First-principles data

| compound | symmetry | system | method | remark | highest phonon wavenumber at q = 0 (without LO–TO splitting) [cm^-1] |
|---|---|---|---|---|---|
| PbNi$_2$Sn$_2$O$_7$ | I4/mmm, No. 139 | - | SevenNet-0 (machine-learned potential) | not the ground state; without LO-TO splitting | 701 |
| Y$_2$Co$_4$AlGa$_3$ | Amm2, No. 38 | cell parameters taken from Y$_2$Rh$_4$AlGa$_3$ | PBEsol | without LO-TO splitting | 331 |
| TaPd$_2$ | Immm, No. 71 | - | PBEsol | without LO-TO splitting | 208 |
| CsLaHgBr$_6$ | P312, No. 149 | at 1 GPa | PBEsol | without LO-TO splitting | 173 |